Compound, Space group, Case, Method, Calculated direct band gap [eV]
lithium indium oxide (LiInO2), "P4/nmm, tetragonal", -0.75% biaxial strain in the (001) plane, HSE06@PBE, 2.641